DFT results

| compound | symmetry | system | theory | remark | result |
|---|---|---|---|---|---|
| CaSnO₃ | P2₁/c | neutral Ca monovacancy, 40-atom simulation cell, with respect to the elemental phases | LDA | doubtful: it includes the strain energy of another functional's geometry | formation energy 10.29 eV |
| CuRuBr6 | C2/m | sheet, 1 layer | LDA | - | density of states within about 0.2 eV of the Fermi energy 0.922 states/eV per atom; degree of spin polarisation around E_F -22.35 %; maximum site-projected spin moment 1.002 μ_B |
| InGa₅As₃Sb₃ | Pmm2 | neutral Ga monovacancy (site 5 of 5), supercell size: 24 atoms | PBEsol | - | mean outward NN displacement Δr around the defect -0.191 Å; maximum host-atom displacement Δr_max 0.235 Å |
| SrRh₂B₂ | Fddd | (010) facet, 9.3-Å-thick slab | HSE06 | doubtful: it includes the strain energy of another functional's geometry | γ_surf 1.67 J/m^2 |
| CdHgZn2Te4 | Pmm2 | Al substituting for Zn, 1 in 8 | r²SCAN+SOC | doubtful: it includes the strain energy of another functional's geometry | substitutional energy 0.82 eV |
| SnPb₅O₈ | P2/m | - | r2SCAN | - | mean separation ⟨d⟩ between lead and its 6 closest neighbors 2.522 Å; mean separation ⟨d⟩ between tin and its 6 closest neighbors 2.120 Å |
| Ti₄GeC₂Bi | P6̄m2 | neutral Ti antisite on the Bi site, supercell size: 32 atoms | r2SCAN | - | density of states within about 0.4 eV of the Fermi energy 0.575 states/eV per atom |
| ZrPdAg | P6₃/mmc | (112̄0) facet, 9.4-Å-thick slab | PBEsol | - | WF 4.14 eV |
| TaSnSSe3 | - | Bi substituting for Se (next to 1 Sn and 2 Ta) in a sheet, 8.33% Bi | r2SCAN | - | thickness between the outermost atoms 3.748 Å; average bond length at the dopant site (3 nearest neighbors) 2.916 Å; relative variation of the area per atom 2.340 % |
| Hf₂AsP | R3m | (112̄0) facet, 10.9-Å-thick slab | mBEEF | doubtful: it includes the strain energy of another functional's geometry | γ_surf 1.70 J/m^2 |
| CrAlSe₃ | Cmc2₁ | ultrathin sheet, 2-layer | vdW-DF-cx | - | magnetic moment per atom 0.60 μB/atom |
| BaAl2S4 | I422 | - | HSE06 | doubtful | conduction-band effective mass 0.58 m₀ |
| ScMnRuSi₂ | I4̄m2 | (100) facet, 5.8-Å-thick slab | PBEsol | - | magnetic moment per atom 0.55 μB/atom |
| Hf₃Zr₂CN₄ | R3m | neutral C antisite on the N site (site 2 of 4), supercell size: 30 atoms | r2SCAN | - | density of states within about 0.4 eV of the Fermi energy 0.247 states/eV per atom |
| Hf₅C₄N | Immm | (010) facet, 4.6-Å-thick slab | r2SCAN | - | γ_surf 1.98 J/m^2 |
| LaCuCoP₂ | I4̄m2 | - | PBEsol | - | compression modulus 78 GPa |